First-principles data

r2SCAN predicts that NaGaMo2O8 [C2/c, No. 15] has a nearest neighbours (Mo–O) of 1.72 Å, a nearest neighbours (Ga–O) of 1.94 Å and a nearest neighbours (Na–O) of 2.37 Å.
r2SCAN+rVV10 predicts that C8H18N2S [P-1, No. 2] has a mean Bader charge (C) of 0.08 e, a mean Bader charge (H) of 0.01 e, a mean Bader charge (N) of -1.40 e and a mean Bader charge (S) of 1.90 e.
r2SCAN gives CaScMg2Pd4 [R-3m, No. 166] a states at the Fermi level per eV per atom of its element (Ca 3d) of 0.37, a states at the Fermi level per eV per atom of its element (Sc 3d) of 0.67 and a states at the Fermi level per eV per atom of its element (Pd 4d) of 0.16.
r2SCAN predicts that Ag5Au [Amm2] (remark: metallic, and in good metals electrons carry most of the heat) has a bulk over shear modulus of 3.81, a longitudinal sound speed of 3.56 km/s, a transverse sound speed of 1.57 km/s, a mean sound speed of 1.77 km/s, a Debye temperature of 204 K and a minimum lattice thermal conductivity of 0.56 W/(m K).